Simulation summary

At the LAK level, Sc2CuSiN4 [P-6m2] shows a N(E) within ~0.2 eV of EF of 0.477 states/eV per atom.
According to AM05, MoZrSi [P-62m] (lattice parameters set to ZrRuSi values) has a N(E) within ~0.2 eV of EF of 0.988 states/eV per atom.
At the GGA-PBE level, ordered Sn0.375Ge0.625 [Pm] (+0.5% isotropic strain within the (001) plane) shows a N(E) within ~0.2 eV of EF of 0.111 states/eV per atom.
At the PW91 level, CuCaP [P63/mmc] (remark: doubtful: the average over energy may be far from the value at the Fermi level itself, and can even change the other way) shows a N(E) within ~0.2 eV of EF of 0.088 states/eV per atom.
At the rSCAN level, α′-FeCo shows a N(E) within ~0.2 eV of EF of 0.379 states/eV per atom, a ⟨vF⟩ of 5.548 10⁵ m/s, a degree of spin polarisation around EF of -26.81 % and a maximum local spin moment of 3.041 μB. Measurements on it find an ordered moment of 2.9 μB (for Fe).
According to r2SCAN+SOC, W5Nb [Cmmm] has a N(E) within ~0.2 eV of EF of 0.379 states/eV per atom.
At the GGA-PBEsol level, Ti3HfSi2Ge2 [Pm] (under 3 GPa pressure) shows a N(E) within ~0.2 eV of EF of 0.276 states/eV per atom.
At the GGA-PBE level, Al2O2Se [I4/mmm] shows a N(E) within ~0.2 eV of EF of 0.142 states/eV per atom.
At the r²SCAN level, FeCrB8 [C2/m] shows a N(E) within ~0.2 eV of EF of 0.092 states/eV per atom.
According to GGA-PBEsol, fluorite-type LuH2 [Fm-3m] (-2% biaxial strain in the (001) plane) has a N(E) within ~0.2 eV of EF of 0.190 states/eV per atom, a ⟨vF⟩ of 7.224 10⁵ m/s, an energy difference ΔE with respect to the unstrained lattice of 4.208 meV/atom and a direction-averaged in-plane stress σip (positive for tension) of -3.136 GPa.
According to r²SCAN, Fe2ScLiO4 [P4/mmm] has a N(E) within ~0.2 eV of EF of 0.266 states/eV per atom, a degree of spin polarisation around EF of -57.44 % and a maximum local spin moment of 3.164 μB.
At the GGA-PBEsol level, ZnMgOsTa [P4mm] (under 8 GPa pressure) shows a N(E) within ~0.2 eV of EF of 0.478 states/eV per atom and a ⟨vF⟩ of 4.353 10⁵ m/s.
At the LDA level, Co2C [Pnnm] ([001]–[010] shear strain: +1.5%) shows a N(E) within ~0.2 eV of EF of 0.883 states/eV per atom, an energy difference ΔE with respect to the unstrained lattice of 0.647 meV/atom and a σ_shear of 1.578 GPa.
According to r²SCAN, WNbSe4 [P-6m2] has a N(E) within ~0.2 eV of EF of 0.439 states/eV per atom.
According to GGA-PBE, Ta3HfSi4 [Pm] has a N(E) within ~0.2 eV of EF of 0.478 states/eV per atom.
According to LDA, WNbS3Te [P3m1] (+1.5% isotropic strain within the (0001) plane) has a N(E) within ~0.2 eV of EF of 0.868 states/eV per atom.